Calculated properties

crystal	case	functional	remark	min. E_seg, E(most stable segregation site) − E(most stable site in bulk Mo) [eV]
Sn at the Σ9 (114)[1-10] symmetric tilt grain boundary in bcc Mo	segregant areal density 1.19 nm^-2	DFT-r2SCAN	this method missed its lab check	-1.23